| Formula | Space group | Method | Result |
|---|---|---|---|
| tetragonal Th$_2$Po | P4/nmm, No. 129 | r²SCAN+rVV10 | ρ 11.59 g/cm³; decomposition energy ΔE$_d$ (compound minus competing phases) 222 meV per atom; atomisation energy per atom 5.45 eV/atom; DOS at the Fermi level 1.21 per eV per atom |
| K2W3Mo3Se6 | P-6 | r²SCAN+rVV10 | ρ 7.27 g/cm³; decomposition energy ΔE$_d$ (compound minus competing phases) -3 meV per atom; atomisation energy per atom 5.10 eV/atom |
| SrPbP2Se6 | P21 | r²SCAN+rVV10 | ρ 5.23 g/cm³; atomisation energy per atom 3.61 eV/atom |
| SrLaTiO4 | I4mm | DFT-r2SCAN | ρ 5.83 g/cm³; decomposition energy ΔE$_d$ (compound minus competing phases) 31 meV per atom; atomisation energy per atom 6.48 eV/atom; DOS at the Fermi level 0.27 per eV per atom |